Calculated properties

## monoclinic HfZrP2I2 (Pm)
MACE-MPA-0+D3(BJ) (machine-learned potential) results
energy of mixing from ZrPI and HfPI in the P3m1 structure: -5.877 meV/atom